wurtzite cadmium sulfide (space group #186), +1.5% (0001) biaxial strain / PBEsol / strain energy per atom 3.093 meV/atom / mean in-plane stress σ∥ (positive = tensile) 1.397 GPa
Cd5Mg2Se7 (space group #160) / r2SCAN / ΔHf -1.0 eV/atom
HgPb3Sn2Te6 (space group #12) / PBEsol / lowest ω_opt(Γ) (< 0 if imaginary) 19.50 cm^-1
PdNi2Ga (space group P4/mmm) / MACE-MPA-0 (machine-learned potential) / K0 164 GPa